Calculated properties

crystal; system; theory; result
intermediate in the aqueous oxidation of the Si-Si bond of SiF2-Si on an edge of a ten-atom cage cut from silicon and capped with H, as on a (100) face (a cluster model of silicon) by H2SO5; "3 further explicit waters, etchant at 1 mol/L, its parts already together, multistep oxidation; at this point: adduct"; B3LYP-D4/C-PCM; "Si(central)–Si(leaving) bond length 2.375 Å; new Si–O bond length 1.809 Å; entering group–reaction centre–leaving group bond angle 83 °"
first saddle point for oxidation of the Si-Si bond of SiH2(SiH3)-SiH3, a cluster model of silicon, by the HO2⁻ anion in water; "4 further explicit waters, etchant at 1 mol/L, multistep oxidation; at this point: Si-O forms"; B3LYP-D4/C-PCM; "Si(central)–Si(leaving) bond length 2.339 Å; unsigned wavenumber of the imaginary mode 46 cm⁻¹"
second intermediate in the aqueous cleavage of the Si-Si bond of Si(OH)3-SiF3 (a cluster model of silicon) by F⁻; "3 further explicit waters, etchant at 1 mol/L, associative path; at this point: with the bond broken and a new group on the center"; B3LYP-D4/C-PCM; "Si(central)–Si(leaving) bond length 4.927 Å; new Si–F bond length 1.610 Å; entering group–reaction centre–leaving group bond angle 145 °"
the first transition state in the aqueous oxidation of the Si-Si bond of Si(OH)2-Si on an edge of a ten-atom cage cut from silicon and capped with H, as on a (100) face (a cluster model of silicon) by H2O2 with F⁻; "3 further explicit waters, etchant at 1 mol/L, its parts already together, multistep oxidation; at this point: Si-F forms"; B3LYP-D4/C-PCM; "Si(central)–Si(leaving) bond length 2.391 Å; unsigned wavenumber of the imaginary mode 153 cm⁻¹; length of the forming Si–F bond 2.253 Å; angle between the forming bond and the leaving-group bond 172 °"